{"compound": "C2 N3 Zr5", "space_group": "C2/m", "system": "-0.75% uniaxial strain along [100]", "method": "DFT-r2SCAN", "average volume per atom [Å³/atom]": 12.4}